LuPt2Al2 in P4/nmm | LAK | electronic DOS in a window of about ±0.2 eV centered on the Fermi energy: 0.417 states/eV per atom
CoPdS3 in R3c | GGA-PBEsol | calculated bandgap: 0.00 eV
Pt7Ge in Fm-3m | PET-OMat-S (machine-learned potential) | formation enthalpy: -0.15 eV/atom
gamma-MnS, at 1.5 GPa | HSE06 (remark: not the ground state) | largest on-site spin moment: 4.504 μB; vs experiment: MnS (wurtzite, P63mc) at ambient pressure: ordered moment 5 μB (for Mn)